Computed values

Mg5S3Se2 (R3m) by DFT (LDA) → formation energy -1.42 eV atom⁻¹